Task: estimate the DFT-r2SCAN result for the 99Ru Mössbauer spectrum of FeRuO₄ (#14).
Answer: isomer shift against Ru metal (Ru) 0.03 mm/s, quadrupole coupling (Ru) -0.43 mm/s, field gradient Vzz (Ru) -5.59 ×10²¹ V/m² and field gradient's asymmetry (Ru) 0.31

Q: What does r2SCAN+rVV10 give for K₂CeDySe₄ (#10)?
A: The site moments without the 4f moments of Dy (Ce) is 1.01 μB.

Task: estimate the DFT-r2SCAN result for TiIrO₄ (#7).
Answer: nearest neighbours (Ti–O) 1.87 Å and nearest neighbours (Ir–O) 1.95 Å

Q: What does DFT-r2SCAN give for Sc₆MnGa₅ (#71)?
A: The magnetisation is 0.12 T and the spin polarisation at Fermi level is -26 %.

Q: What does DFT-HSE06 give for Ra₃SiO₅ (#140)?
A: The calculated band gap is 4.59 eV.

Task: estimate the r2SCAN+U result for Fe₄OF₆ (#137).
Answer: bulk over shear modulus 3.32, longitudinal sound speed 6.11 km/s, transverse sound speed 2.83 km/s, mean sound speed 3.19 km/s, Debye temperature 423 K and minimum lattice thermal conductivity 1.3 W/(m K)

Task: estimate the r2SCAN+rVV10 result for alpha-RuI₃ (#148).
Answer: volume 32.6 Å³/atom

Task: estimate the r2SCAN+rVV10 shifted to the HSE06 gap result for Cs₂RhBr₅ (#107).
Answer: calculated onset above band gap 0.10 eV, onset of direct absorption at 10 per μm 3.27 eV, direct absorption at 589 nm 0.71 per μm and efficiency of an ideal solar cell 0.5 μm thick by direct absorption 16.4 %

Task: estimate the r2SCAN+rVV10 shifted to the HSE06 gap result for NaCuInCl₆ (#5).
Answer: onset of direct absorption at 1 per μm 2.97 eV, calculated onset above band gap 0.06 eV, onset of direct absorption at 10 per μm 4.26 eV, direct absorption at 589 nm 0.00 per μm and efficiency of an ideal solar cell 0.5 μm thick by direct absorption 2.9 %

Q: What does DFT-r2SCAN give for Sc₃Cu₄Ga₇ (#12)?
A: The mean Bader charge (Sc) is 1.55 e, the mean Bader charge (Cu) is -0.50 e and the mean Bader charge (Ga) is -0.38 e.

Task: estimate the r2SCAN + SOC result for Nb₂MnFe₃ (#194).
Answer: spin magnetisation 0.30 T

Q: What does DFT-r2SCAN give for Ag₄Zn₅Ga₂ (#10)?
A: The reflectance (450 nm) is 75 %, the reflectance (550 nm) is 77 %, the reflectance (633 nm) is 77 % and the reflectance (650 nm) is 77 %.

Q: What does DFT-HSE06 give for SrCuCrTe₃ (#11)?
A: The calculated least direct gap is 0.54 eV.

Task: estimate the r2SCAN+rVV10 result for KZn₂Cl₅ (#11).
Answer: nearest neighbours (Zn–Cl) 2.19 Å and nearest neighbours (K–Cl) 3.17 Å

Q: What does DFT-r2SCAN give for EuSb₂O₄Cl (#123)?
A: The distance to the next valence band of its spin is 0.00 eV.

Q: What does DFT-r2SCAN give for Cu₂CdGeTe₂S₂ (#42)?
A: The bulk modulus is 61 GPa.

Q: What does DFT-r2SCAN give for W3Mo5 (Im-3m)?
A: The mean Bader charge (W) is -0.10 e and the mean Bader charge (Mo) is 0.06 e.

Q: What does r2SCAN+rVV10 shifted to the HSE06 gap give for Rb₂NiFeS₄ (#70)?
A: The refractive index at long wavelengths is 2.69, the electronic permittivity is 7.26, the refractive index at 589 nm is 2.35, the birefringence at long wavelengths is 0.892, the birefringence at 589 nm is 0.254 and the onset of direct absorption at 1 per μm is 1.29 eV.

Q: What does r2SCAN+rVV10 give for Ba₃Pt₂Zn₂As₄ (#164)?
A: The nearest neighbours (Pt–As) is 2.48 Å, the nearest neighbours (Zn–As) is 2.57 Å, the nearest neighbours (Ba–As) is 3.28 Å and the nearest neighbours (Ba–Pt) is 3.44 Å.

Task: estimate the DFT-r2SCAN result for SrNi₃ (#166).
Answer: volume 18.0 Å³/atom

Task: estimate the DFT-r2SCAN result for the 119Sn Mössbauer spectrum of Fe₅Sn (#65).
Answer: isomer shift against CaSnO3 or SnO2 (Sn) 1.38 mm/s, quadrupole splitting (Sn) 0.08 mm/s, field gradient Vzz (Sn) -0.85 ×10²¹ V/m² and field gradient's asymmetry (Sn) 0.88

Q: What does DFT-r2SCAN give for orthorhombic Pb₂MgWO₆?
A: The gap slope with pressure is -10.4 meV/GPa, the calculated gap slope with log volume is 1.00 eV, the calculated least direct gap slope with log volume is 1.00 eV and the hydrostatic bulk modulus is 95.6 GPa.

Q: What does DFT-r2SCAN give for MgVTeO6 (P-31c)?
A: The effective density of valence states at 300 K is 6.6e+20 per cm³, the distance to the next valence band of its spin is 0.00 eV and the distance to the valence top of the other spin is 1.51 eV.

Q: What does DFT-r2SCAN give for CaCuAlGe2 (I-4m2)?
A: The field gradient Vzz (Ca) is 0.40 ×10²¹ V/m², the field gradient's asymmetry (Ca) is 0.00, the quadrupole coupling size (Ca) is 0.398 MHz, the highest NQR line (Ca) is 0.085 MHz, the field gradient Vzz (Cu) is -1.36 ×10²¹ V/m² and the field gradient's asymmetry (Cu) is 0.00.

Q: What does r2SCAN shifted to the HSE06 gap give for Lu₂O₃ (#167)?
A: The refractive index at long wavelengths is 1.95, the electronic permittivity is 3.79, the refractive index at 589 nm is 1.97, the birefringence at long wavelengths is 0.044, the birefringence at 589 nm is 0.047 and the Abbe number is 49.
In the lab, Lu2O3 (C, Ia-3) shows a refractive index of 1.927 (at 589 nm). In the lab, Lu2O3 (Ia-3) shows an electronic permittivity of 4.

Task: estimate the DFT-r2SCAN result for Nb₆CS₂ (#14).
Answer: reflectance (450 nm) 54 %, reflectance (550 nm) 56 %, reflectance (633 nm) 58 % and reflectance (650 nm) 59 %

Task: estimate the r2SCAN+rVV10 result for C7H6O3S (P21/c).
Answer: field gradient Vzz (S) 17.1 ×10²¹ V/m², field gradient's asymmetry (S) 0.79, quadrupole coupling size (S) 28.6 MHz and highest NQR line (S) 15.8 MHz

Q: What does DFT-r2SCAN give for SrTbCuS₃ (#63)?
A: The nearest neighbours (Cu–S) is 2.32 Å, the nearest neighbours (Tb–S) is 2.75 Å and the nearest neighbours (Sr–S) is 2.99 Å.

Q: What does r2SCAN+rVV10 give for CsYIn₂I₆ (#146)?
A: The nearest neighbours (Y–I) is 3.01 Å, the nearest neighbours (In–I) is 3.32 Å and the nearest neighbours (Cs–I) is 3.75 Å.

Task: estimate the r2SCAN+rVV10 shifted to the HSE06 gap result for RbAgBaBr4 (P21/m).
Answer: refractive index at 589 nm (along b) 1.83, refractive index at 589 nm (at 47° from a) 1.86 and refractive index at 589 nm (at 28° from c) 1.88

Q: What does DFT-r2SCAN give for Sc₄Ge₂Sb (#122)?
A: The electrons per atom (filled shells, Sc 3d) is 1.8, the band centre from the Fermi level (filled shells, Sc 3d) is -2.05 eV, the electrons per atom (filled shells, Ge 4s) is 1.5, the band centre from the Fermi level (filled shells, Ge 4s) is -8.61 eV, the electrons per atom (filled shells, Ge 4p) is 3.4 and the band centre from the Fermi level (filled shells, Ge 4p) is -2.35 eV.

Task: estimate the DFT-r2SCAN result for Ca₆Pd₂Au (#71).
Answer: plasma frequency 2.70 eV, rms Fermi velocity 3.67 ×10⁵ m/s, resistivity times mean free path 26.3 ×10⁻¹⁶ Ω m², lowest plasma frequency 2.60 eV, highest plasma frequency 2.80 eV and resistivity times mean free path along best axis 24.4 ×10⁻¹⁶ Ω m²